First-principles data

Compound	Space group	Case	Method	Energy to give off solid As [eV per As atom]	Mass that the first step gives off as As [%]
LaPtAs	P63/mmc	species: As	r²SCAN+rVV10	1.64	8.0